First-principles data

Crystal	Case	Method	Remark	Soft-mode frequency along a [cm-1]	Soft-mode frequency along b [cm-1]	Soft-mode frequency along c [cm-1]	Soft-mode share of the ionic permittivity along a	Soft-mode share of the ionic permittivity along b	Soft-mode share of the ionic permittivity along c
BaTiO3 with the perovskite structure	(001) film clamped to the lattice of SrVO3, space group P4mm, pseudocubic axes a ≤ b	r2SCAN+rVV10	this method missed its lab check; the cell is polar, so this may be a frozen ferroelectric's response; r2SCAN+rVV10 missed a lab check of how strain shifts anatase's soft mode	221	221	168	0.80	0.80	0.63